DFT results

Within HSE06@PBE, a (10-10) film of BaCl2 (about 14 Å thick, with I for the outermost Cl) is found to have an IP of 7.07 eV.

A freestanding sheet of PbSe [Cmcm] (3-layer stack) was studied in HSE06@PBE, where its IP equals 4.76 eV.

A freestanding sheet of ordered Sn₀.₅Ge₀.₅Bi₂Te₄ [C2/m] (1 layer thick) was studied in rev-vdW-DF2, where its IP equals 5.15 eV.

Within PBE, NaLaO₂ (110) [I4₁/amd] (d_slab = 8.5 Å) is found to have an IP of 3.38 eV.